Simulation summary

| formula | symmetry | functional | remark | result |
|---|---|---|---|---|
| CaCu<sub>5</sub> | No. 155 | DFT-r2SCAN | - | interband imaginary permittivity ε″ at 3 eV 12; interband imaginary permittivity ε″ at 5 eV 5.5 |
| SrY2InO | P4/mmm | DFT-r2SCAN | - | distance between the nearest yttrium and oxygen atoms 2.42 Å; distance between the nearest strontium and oxygen atoms 2.52 Å; distance between the nearest strontium and indium atoms 3.42 Å |
| C8H10Cl3PTi | P-1 | DFT-HSE06 | - | theoretical E<sub>g</sub> (direct) 3.18 eV; theoretical E<sub>g</sub> (with SOC) 3.16 eV |
| K6SBr2Cl2 | C2/m | r2SCAN+rVV10 | - | effective electron mass at 9° to the a* axis 0.56 mₑ; conduction-band effective mass normal to that direction 0.59 mₑ |
| Hf<sub>2</sub>Pd<sub>2</sub>Al | No. 127 | DFT-r2SCAN | - | unscreened intraband plasma energy 3.99 eV; minimum unscreened plasma energy over polarizations 2.66 eV; lowest plasmon energy ħω_pl 15.08 eV; opaque-surface solar absorptance α<sub>sol</sub> 41 %; T<sub>vis</sub> of a 10 nm film 23 %; width of the hyperbolic region 0.00 eV |
| GdCu<sub>2</sub> | No. 74 | DFT-r2SCAN | - | resistivity × MFP, worst axis 21.4 ×10⁻¹⁶ Ω m² |
| NiPt<sub>2</sub> | No. 63 | DFT-r2SCAN | - | unscreened intraband plasma energy 5.26 eV; minimum unscreened plasma energy over polarizations 4.47 eV; −ε<sub>1</sub>/ε<sub>2</sub> at 633 nm 0.75; opaque-surface solar absorptance α<sub>sol</sub> 25 %; T<sub>vis</sub> of a 10 nm film 17 %; width of the hyperbolic region 0.00 eV |
| La<sub>2</sub>Ni<sub>3</sub>PtAs<sub>4</sub> | No. 115 | DFT-r2SCAN | - | distance between the nearest nickel and arsenic atoms 2.40 Å; distance between the nearest platinum and arsenic atoms 2.52 Å; distance between the nearest lanthanum and arsenic atoms 3.19 Å |
| BaMnAsF | No. 129 | DFT-r2SCAN | - | bulk elastic modulus 53 GPa |
| Ba3SrNb2O9 | P63/mmc | DFT-r2SCAN | - | Bader volume averaged over Ba sites 25.0 Å³; Bader volume averaged over Sr sites 16.4 Å³; Bader volume averaged over Nb sites 9.1 Å³; Bader volume averaged over O sites 15.5 Å³ |
| Ca<sub>15</sub>NiIr<sub>4</sub>O<sub>24</sub> | No. 3 | r2SCAN+U | - | ⟨q<sub>Bader</sub>⟩(Ca) 1.56 e; ⟨q<sub>Bader</sub>⟩(Ni) 1.22 e; ⟨q<sub>Bader</sub>⟩(Ir) 1.59 e; ⟨q<sub>Bader</sub>⟩(O) -1.29 e |
| CaAlB<sub>14</sub> | No. 74 | DFT-r2SCAN | - | interband imaginary permittivity ε″ at 3 eV 2.6; interband imaginary permittivity ε″ at 5 eV 9.6 |
| NpPu<sub>2</sub>As<sub>2</sub>N<sub>2</sub> | No. 12 | DFT-r2SCAN | - | formation enthalpy -1.43 eV atom⁻¹ |
| D0a NbPt<sub>3</sub> | - | DFT-r2SCAN | - | formation enthalpy -0.72 eV atom⁻¹ |
| NbPdP | No. 62 | DFT-r2SCAN | - | volume-normalised absorption cross-section of a small spherical particle in water over 400–700 nm 13 μm²/μm³; volume-normalised absorption cross-section of a small spherical particle in water over 700–1350 nm 5.2 μm²/μm³ |
| Sc<sub>6</sub>Cu<sub>5</sub>Ga | No. 65 | DFT-r2SCAN | - | spectral reflectance R(λ) at 450 nm 35 %; spectral reflectance R(λ) at 550 nm 38 %; spectral reflectance R(λ) at 633 nm 43 %; spectral reflectance R(λ) at 650 nm 44 % |
| Sr6Sn2Ge | P-62m | DFT-r2SCAN | metallic, and in good metals electrons carry most of the heat | ratio of bulk modulus to shear modulus 1.54; compressional wave velocity 3.64 km/s; transverse acoustic velocity 2.14 km/s; mean sound velocity v<sub>m</sub> 2.37 km/s; Debye temperature T<sub>D</sub> 212 K; minimum phonon thermal conductivity 0.40 W m-1 K-1 |
| Y<sub>2</sub>Zr<sub>5</sub>Ir<sub>3</sub> | No. 36 | DFT-r2SCAN | - | resistivity × MFP, worst axis 47.8 ×10⁻¹⁶ Ω m² |
| La₃CuSnSe₇ | P6₃ | r2SCAN+rVV10 | - | bulk elastic modulus 55 GPa |
| green phase Lu211 | - | r2SCAN shifted to the HSE06 gap | - | refractive index for 589 nm light polarised parallel to the a-axis 2.12; b-axis refractive index at 589 nm 2.12; refractive index n<sub>c</sub> at 589 nm 2.01 |
| TlCoGaF<sub>6</sub> | No. 5 | r2SCAN+U | - | spin splitting between the valence band edges 0.51 eV; spin splitting between the conduction band edges 0.44 eV |
| Y<sub>8</sub>Ga<sub>3</sub>Se<sub>4</sub>S | No. 166 | DFT-r2SCAN | - | absolute value of the nuclear quadrupole coupling constant of sulfur 4.27 MHz; maximum sulfur nuclear quadrupole resonance (NQR) frequency 2.13 MHz |
| Sr<sub>2</sub>Ga<sub>5</sub>Al<sub>3</sub> | No. 115 | DFT-r2SCAN | - | unscreened intraband plasma energy 4.47 eV; minimum unscreened plasma energy over polarizations 2.17 eV; lowest plasmon energy ħω_pl 12.90 eV; opaque-surface solar absorptance α<sub>sol</sub> 39 %; T<sub>vis</sub> of a 10 nm film 14 %; width of the hyperbolic region 0.21 eV |
| YbAuGaAl₂ | I4mm | DFT-r2SCAN | - | absolute value of the nuclear quadrupole coupling constant of aluminum 3.54 MHz; maximum aluminum nuclear quadrupole resonance (NQR) frequency 0.991 MHz |